LAK + Landauer transport run on Σ59 (7-13)[11-2] symmetric tilt grain boundary in CsCl-type IrAl (remark: the same calculation in r2SCAN missed its lab check on pure metals' clean boundaries; may not be converged) finished: specific resistance = 9.29 fΩ m², mean electron reflection probability = 72.4 %, Landauer conductance per area = 0.07794 ×10¹⁵ S/m²
r2SCAN + Landauer transport run on Σ7 (21-30) twin boundary in WC-type TaN (remark: this method missed its lab check on pure metals' clean boundaries; may include another fault beside the boundary; a lower structure may exist; sensitive to the cell, as the crystal has few channels) finished: specific resistance = 355 fΩ m², mean electron reflection probability = 92.5 %, Landauer conductance per area = 0.002609 ×10¹⁵ S/m²
r2SCAN + Landauer transport run on the fcc Ir(111) / C2/m CuAl(010) junction, listed from the bottom up, matched at 21:2 surface cells, strained by up to 1.6%, each crystal's close-packed rows turned from the last one's by 3° (remark: this method missed its lab check on sharp joins of pure metals; an idealized interface) finished: specific resistance = 1.38 fΩ m², mean electron reflection probability (incident from the lower Ir) = 78.4 %, mean electron reflection probability (incident from the upper CuAl) = 35.1 %, Landauer conductance per area = 0.4099 ×10¹⁵ S/m²
r2SCAN + Landauer transport run on antiphase boundary on (1 1 0) with displacement vector 1/2[1 -1 0] in L12 Al3Sc (remark: this method missed its lab check on pure metals' clean boundaries) finished: specific resistance = 1.45 fΩ m², mean electron reflection probability = 45.4 %, Landauer conductance per area = 0.3125 ×10¹⁵ S/m²
r2SCAN + Landauer transport run on Σ73 (1 1 12)[1-10] symmetric tilt grain boundary in bcc W (remark: this method missed its lab check) finished: specific resistance = 0.796 fΩ m², mean electron reflection probability = 41.3 %, Landauer conductance per area = 0.5185 ×10¹⁵ S/m²
PBEsol + Landauer transport run on the bcc W(110) / Ir2Si-terminated MnP-type IrSi(101) junction, listed from the bottom up, matched at 15:4 surface cells, strained by up to 2.4%, close-packed rows parallel (remark: the same calculation in r2SCAN missed its lab check on sharp joins of pure metals; an idealized interface; may not be converged; a lower structure may exist) finished: specific resistance = 4.74 fΩ m², mean electron reflection probability (incident from the lower W) = 84.5 %, mean electron reflection probability (incident from the upper IrSi) = 44.9 %, Landauer conductance per area = 0.1365 ×10¹⁵ S/m²
r2SCAN + Landauer transport run on Σ11 (110) twist grain boundary in bcc Ta (remark: this method missed its lab check) finished: specific resistance = 0.607 fΩ m², mean electron reflection probability = 50.9 %, Landauer conductance per area = 0.8400 ×10¹⁵ S/m²
PBEsol + spin-orbit coupling + Landauer transport run on N-terminated rock-salt TaN(111) / bcc Mo(110) junction, written bottom/top, 5:6 surface unit cells matched, mismatch strain up to 0.7%, each crystal twisted by 19° from the previous one (close-packed rows) (remark: the same calculation in r2SCAN missed its lab check on sharp joins of pure metals; an idealized interface) finished: specific resistance = 1.66 fΩ m², mean electron reflection probability (incident from the lower TaN) = 73.5 %, mean electron reflection probability (incident from the upper Mo) = 65.0 %, Landauer conductance per area = 0.4175 ×10¹⁵ S/m²
PBEsol + Landauer transport run on fcc Rh(111)/TaN(111)/fcc Rh(111) junction with 11 atomic layers of Ta-terminated rock-salt TaN, layers named in order from the bottom, domain matching 4:3:4 in surface cells, strain within 0.1%, close-packed rows offset in azimuth by 30° then 30° relative to the preceding layer, one lead twinned relative to the other (remark: the same calculation in r2SCAN missed its lab check on sharp joins of pure metals; an idealized interface; a lower structure may exist) finished: specific resistance = 1.67 fΩ m², mean electron reflection probability = 78.6 %, Landauer conductance per area = 0.4715 ×10¹⁵ S/m²
r2SCAN + Landauer transport run on Al-terminated θ-CuAl2(110) / L12 Al3Sc(111) junction, bottom-up, matched 4:3 in-plane cells, ≤ 2.1% lattice strain, aligned close-packed directions (remark: this method missed its lab check on sharp joins of pure metals; an idealized interface) finished: specific resistance = 1.79 fΩ m², mean electron reflection probability (incident from the lower CuAl2) = 65.9 %, mean electron reflection probability (incident from the upper Al3Sc) = 44.2 %, Landauer conductance per area = 0.3075 ×10¹⁵ S/m²
r2SCAN + Landauer transport run on (21-33) twin boundary of HCP Ti (remark: this method missed its lab check; a lower structure may exist; may depend on the cell's size) finished: specific resistance = 2.59 fΩ m², mean electron reflection probability = 61.7 %, Landauer conductance per area = 0.2384 ×10¹⁵ S/m²
PBEsol + Landauer transport run on the Σ31 (7-32)[11-2] symmetric tilt grain boundary in fcc Cu (remark: the same calculation in r2SCAN missed its lab check; a lower structure may exist) finished: specific resistance = 0.0933 fΩ m², mean electron reflection probability = 9.62 %, Landauer conductance per area = 1.031 ×10¹⁵ S/m²
LAK + Landauer transport run on Σ19 (532)[-111] symmetric tilt grain boundary in bcc Nb (remark: the same calculation in r2SCAN missed its lab check; may depend on the cell's size) finished: specific resistance = 0.615 fΩ m², mean electron reflection probability = 53.3 %, Landauer conductance per area = 0.8670 ×10¹⁵ S/m²
PBEsol + Landauer transport run on the Σ33 (225)[1-10] symmetric tilt grain boundary in fcc Au (remark: the same calculation in r2SCAN missed its lab check; may include another fault beside the boundary; a lower structure may exist; may depend on the cell's size; the boundary changed form in its last relaxation) finished: specific resistance = 0.150 fΩ m², mean electron reflection probability = 11.6 %, Landauer conductance per area = 0.7715 ×10¹⁵ S/m²
LAK + Landauer transport run on Σ11 (77-1)/(-5-57)[1-10] asymmetric tilt grain boundary in fcc Al (remark: the same calculation in r2SCAN missed its lab check) finished: specific resistance = 0.425 fΩ m², mean electron reflection probability (incident from the (77-1) grain) = 35.7 %, mean electron reflection probability (incident from the (-5-57) grain) = 37.5 %, Landauer conductance per area = 0.8606 ×10¹⁵ S/m²
LAK + Landauer transport run on (21-32) twin boundary of HCP Hf (remark: the same calculation in r2SCAN missed its lab check; the boundary changed form in its last relaxation) finished: specific resistance = 2.52 fΩ m², mean electron reflection probability = 56.2 %, Landauer conductance per area = 0.2233 ×10¹⁵ S/m²